Calculated properties

* InGaZnO4 in the amorphous phase, O atom (bonded to 1 In, 1 Ga and 2 Zn; 3.96 Å from the defect) at an O vacancy holding one H (charge -1; as H on metal; the missing O was bonded to 3 In and 1 Ga; nearest metals In at 2.1 Å, In at 2.3 Å, Ga at 2.4 Å, In at 2.6 Å and Ga at 3.7 Å): HSE06 on r²SCAN geometries (remark: such values missed their lab check; a learned potential made the glass; metals trap two of the electrons, and in HSE06 such forms are almost never as stable as charge +1; the sign means little, as η is near 1) C_Q (e²qQ/h) of ¹⁷O -2.50 MHz
* amorphous phase of In-Ga-Zn-O with 4:2:3 cation stoichiometry, O atom (bonded to 2 In, 1 Ga and 1 Zn at 1.96 to 2.32 Å), pristine structure from quench run 5: r2SCAN meta-GGA (remark: such values missed their lab check; a learned potential made the glass) C_Q (e²qQ/h) of ¹⁷O 2.96 MHz, EFG asymmetry parameter η 0.57